optB88-vdW//rev-vdW-DF2 gives the surface reaction MoOCl$_{4}$* + H* ⟶ MoOCl$_{3}$* + HCl* on the Mo(110) slab (remark: this method puts whole depositions too far uphill) a reaction energy E$_{rxn}$, non-interacting separate adsorbates of 1.40 eV.

r²SCAN+rVV10//rev-vdW-DF2 predicts that the H-transfer step from adsorbed NH$_{2}$NH to the Ru(10$\bar{1}$5) surface, NH$_{2}$NH* → NH$_{2}$N* + H* (remark: not checked against measurements) has a reaction energy E$_{rxn}$, non-interacting separate adsorbates of -0.21 eV.

optB88-vdW//r²SCAN+rVV10 gives the reaction Ru(dmbd)(CO)3 → Ru(dmbd)(CO)2* + CO (Ru(dmbd)(CO)3 = tricarbonyl(2,3-dimethylbutadiene)ruthenium) on methylated amorphous SiO$_{2}$ as a model for SiOCH, with 2.8 Si–CH$_{3}$ nm⁻² and 1.4 OH nm⁻² (1.45 nm² cell) (remark: not checked against measurements; one patch of a glass that a learned potential made; the slab may have a lower form) a ΔE, separated reactants → adsorbed products of 0.43 eV, an energy of the separated products relative to the separated reactants of 0.87 eV and a gaseous product desorption energy of 0.44 eV.

r²SCAN+rVV10 gives the reaction [S]* + Hf(NO3)4 → NO3* + [S]Hf(NO3)3* at a full inhibitor layer of butanethiol (bound by BuSH → C4H9* + S* + ½ H2; 2.7 per nm²), less one molecule per cell, on bare W(110) surface (1.48 nm² cell) (remark: not checked against measurements; other bonds change too) a ΔE, separated reactants → adsorbed products of -11.77 eV and an energy of the separated products relative to the separated reactants of -3.84 eV.